Simulation summary

| compound | space group | system | method | remark | CBM depth below vacuum [eV] | measured |
|---|---|---|---|---|---|---|
| InAl3As3Sb(010) slab | Cm | 6.3 Å thick | mBEEF | - | 4.95 | - |
| ZnCN2 | I-42d | (110) surface, 6.2 Å film | GGA-PBEsol | doubtful: the cells may differ in a second way, such as a distortion that only some of them made, so their differences needn't come from the stated change | 2.75 | - |
| MgPb2S3 | P-3m1 | (10-10) surface, 13.8 Å film | DFT-LDA | - | 4.02 | - |
| AgTaO3 | P4/mbm | (101) surface, 8.0 Å film | r²SCAN | - | 3.99 | - |
| perovskite lanthanum yttrium oxide(001) slab | - | 5.8 Å thick | WC | - | 1.68 | - |
| silver aluminum selenide(101) slab | P4_2/m | 4.3 Å thick | HSEsol | - | 3.20 | - |
| B4CO4 | I-4 | (110) surface, 4.0 Å film | MVS | - | 3.50 | - |
| BeZnSn2As4(100) slab | I-4 | 14.3 Å thick | HISS+SOC | - | 3.70 | - |
| Ba2MgBi2(100) slab | Cmc2_1 | 5.0 Å thick | GGA-PBEsol | - | 1.80 | - |
| Na4InBr5 | I4/m | (100) surface, 4.8 Å film | r²SCAN+D4 | - | 2.47 | - |
| HgZnTe2(100) slab | Pna2_1 | 11.5 Å thick | r²SCAN+SOC | - | 4.02 | - |
| AgTeI(100) slab | C2/m | 10.9 Å thick | HISS+SOC | - | 5.01 | - |
| lead sulfide(11-20) slab | P6_3/mmc | 8.1 Å thick | GGA-PBEsol | - | 3.64 | PbS (Fm-3m): electron affinity 4.6 eV (300 K) |
| AuRhO2(10-10) slab | P6_3/mmc | 13.3 Å thick | r²SCAN+D3(BJ) | - | 4.80 | - |
| HfZrS2Se2 | C2/m | two-dimensional (2D) nanosheet, 1 layer thick | HSE03 | - | 5.05 | - |
| CeTeCl | - | (001) film, about 8 Å thick, with O for the outermost Te | HSE | doubtful | 2.50 | - |